N vacancy near the SiO2/Si3N4 interface, a-Si3N4 side, 3.6 Å from interface 2, site with 3 Si nearest neighbors by r2SCAN meta-GGA (remark: one site in one model; the glass itself may hold the carrier; not converged with the cell's size; the same calculation in HSE06 missed its lab check) -> (+1/0) charge transition level above the VBM of amorphous Si3N4 0.95 eV